orthorhombic La2Ir2Al (space group Immm) by r2SCAN meta-GGA → imaginary dielectric function ε2 (interband only) at 0.5 eV 59, imaginary dielectric function ε2 (interband only) at 0.75 eV 38, imaginary dielectric function ε2 (interband only) at 1 eV 32, imaginary dielectric function ε2 (interband only) at 1.25 eV 27, imaginary dielectric function ε2 (interband only) at 1.5 eV 20, imaginary dielectric function ε2 (interband only) at 2 eV 14
CaPt2 (space group P63/mmc) by r2SCAN meta-GGA → imaginary dielectric function ε2 (interband only) at 0.5 eV 44, imaginary dielectric function ε2 (interband only) at 0.75 eV 51, imaginary dielectric function ε2 (interband only) at 1 eV 43, imaginary dielectric function ε2 (interband only) at 1.25 eV 41, imaginary dielectric function ε2 (interband only) at 1.5 eV 29, imaginary dielectric function ε2 (interband only) at 2 eV 19
tetragonal ordered LaPd2In0.5Ga1.5 (space group P-4m2) by r2SCAN meta-GGA → imaginary dielectric function ε2 (interband only) at 0.5 eV 87, imaginary dielectric function ε2 (interband only) at 0.75 eV 56, imaginary dielectric function ε2 (interband only) at 1 eV 39, imaginary dielectric function ε2 (interband only) at 1.25 eV 23, imaginary dielectric function ε2 (interband only) at 1.5 eV 17, imaginary dielectric function ε2 (interband only) at 2 eV 12
Ca2RhZn3 (space group R-3m) by r2SCAN meta-GGA → imaginary dielectric function ε2 (interband only) at 3 eV 8.0, imaginary dielectric function ε2 (interband only) at 5 eV 4.2
tetragonal La3Ni2Si2N3 (space group I4/mmm) by r2SCAN meta-GGA → imaginary dielectric function ε2 (interband only) at 0.5 eV 6.1, imaginary dielectric function ε2 (interband only) at 0.75 eV 2.8, imaginary dielectric function ε2 (interband only) at 1 eV 3.1, imaginary dielectric function ε2 (interband only) at 1.25 eV 2.8, imaginary dielectric function ε2 (interband only) at 1.5 eV 5.5, imaginary dielectric function ε2 (interband only) at 2 eV 5.3
orthorhombic Cu3Ag3Zn2 (space group Amm2) by r2SCAN meta-GGA → imaginary dielectric function ε2 (interband only) at 3 eV 5.3, imaginary dielectric function ε2 (interband only) at 5 eV 4.1
tetragonal BaPdCuSi2 (space group I-4m2) by r2SCAN meta-GGA → imaginary dielectric function ε2 (interband only) at 0.5 eV 42, imaginary dielectric function ε2 (interband only) at 0.75 eV 21, imaginary dielectric function ε2 (interband only) at 1 eV 16, imaginary dielectric function ε2 (interband only) at 1.25 eV 14, imaginary dielectric function ε2 (interband only) at 1.5 eV 14, imaginary dielectric function ε2 (interband only) at 2 eV 9.0
cubic V3Co3Ga2 (space group Pn-3m) by r2SCAN meta-GGA → imaginary dielectric function ε2 (interband only) at 0.5 eV 78, imaginary dielectric function ε2 (interband only) at 0.75 eV 42, imaginary dielectric function ε2 (interband only) at 1 eV 25, imaginary dielectric function ε2 (interband only) at 1.25 eV 17, imaginary dielectric function ε2 (interband only) at 1.5 eV 19, imaginary dielectric function ε2 (interband only) at 2 eV 45
monoclinic Y6Sn2BiTe3 (space group C2/m) by r²SCAN+rVV10 → imaginary dielectric function ε2 (interband only) at 0.5 eV 0.57, imaginary dielectric function ε2 (interband only) at 0.75 eV 2.1, imaginary dielectric function ε2 (interband only) at 1 eV 7.4, imaginary dielectric function ε2 (interband only) at 1.25 eV 10, imaginary dielectric function ε2 (interband only) at 1.5 eV 12, imaginary dielectric function ε2 (interband only) at 2 eV 11
monoclinic Ag3Zn3Al2 (space group C2/m) by r2SCAN meta-GGA → imaginary dielectric function ε2 (interband only) at 3 eV 13, imaginary dielectric function ε2 (interband only) at 5 eV 2.4
orthorhombic Zr6AuZn5 (space group Immm) by r2SCAN meta-GGA → imaginary dielectric function ε2 (interband only) at 3 eV 14, imaginary dielectric function ε2 (interband only) at 5 eV 7.3
monoclinic Bi5Cu4S10 (space group C2/m) by r2SCAN meta-GGA → imaginary dielectric function ε2 (interband only) at 0.5 eV 5.1, imaginary dielectric function ε2 (interband only) at 0.75 eV 2.0, imaginary dielectric function ε2 (interband only) at 1 eV 1.2, imaginary dielectric function ε2 (interband only) at 1.25 eV 0.84, imaginary dielectric function ε2 (interband only) at 1.5 eV 2.1, imaginary dielectric function ε2 (interband only) at 2 eV 7.0
cubic YPdCu4 (space group F-43m) by r2SCAN meta-GGA → imaginary dielectric function ε2 (interband only) at 0.5 eV 85, imaginary dielectric function ε2 (interband only) at 0.75 eV 50, imaginary dielectric function ε2 (interband only) at 1 eV 48, imaginary dielectric function ε2 (interband only) at 1.25 eV 20, imaginary dielectric function ε2 (interband only) at 1.5 eV 13, imaginary dielectric function ε2 (interband only) at 2 eV 15
orthorhombic LaY4P5 (space group Immm) by r2SCAN meta-GGA → imaginary dielectric function ε2 (interband only) at 3 eV 8.9, imaginary dielectric function ε2 (interband only) at 5 eV 9.1
hexagonal Pt2InSn (space group P-6m2) by r2SCAN meta-GGA → imaginary dielectric function ε2 (interband only) at 3 eV 9.7, imaginary dielectric function ε2 (interband only) at 5 eV 8.6
rhombohedral Y8GaP3Te4 (space group R-3m) by r²SCAN+rVV10 → imaginary dielectric function ε2 (interband only) at 3 eV 8.2, imaginary dielectric function ε2 (interband only) at 5 eV 10